A two-dimensional crystal of rhombohedral PtSSe (R-3m) (1L) was studied in rVV10 (remark: doubtful), where its VBM depth below vacuum equals 5.76 eV.

Within HISS, hexagonal CuKTe (11-20) (P-6m2) (11.0 Å thick layer) is found to have a VBM depth below vacuum of 4.71 eV.